r²SCAN+rVV10 gives the surface formed by adsorbing 0.9 O per nm² on clean NiSi(010) (Miller indices in the Pnma cell whose shortest axis is b) (1.13 nm² slab cell) (remark: a rebuilt layer, which a real surface needn't reach; from a provisional projection; the starting surface has a lower form) a mean ICOHP of the intact back bonds to Ni before the modification (surface Si bonded to 1 O of the added atoms) of -1.83 eV and a mean ICOHP of the intact back bonds to Ni after the modification (surface Si bonded to 1 O of the added atoms) of -2.20 eV.